Computed values

Q: What does DFT-r2SCAN give for an In atom (bonded to 5 O; 3.56 Å from the defect) at interstitial H (charge -1; as H on metal; nearest metals Zn at 1.6 Å, Zn at 1.7 Å, Ga at 3.0 Å, In at 3.1 Å and Zn at 3.1 Å) in low-density amorphous structure of InGaZnO₄ at 5.24 grams per cubic centimetre (remark: not checked against measurements; a learned potential made the glass; usually not the lowest form at this charge; includes a lasting rearrangement of the glass; without the cell's charged background, about 0.2 eV higher per unit of positive charge; with the core hole its sign may differ)?
A: The initial-state In 1s core-level binding energy shift relative to the In average in the defect-free film is -0.75 eV and the initial-state contribution to the In 1s binding energy shift, referenced to the same atom with no defect present is -0.18 eV.